[r²SCAN] Mg2Rh5AlB2 in P4/mbm, #127: work of adhesion at the interface with Cu(111) calculated with the r2SCAN functional = 2.70 J m-2, wetting ratio W_ad/2γ with Cu(111) (r²SCAN) = 0.86
[r²SCAN] ScPdSn in P-62c, #190: work of adhesion at the interface with Cu(111) calculated with the r2SCAN functional = 2.50 J m-2, wetting ratio W_ad/2γ with Cu(111) (r²SCAN) = 0.796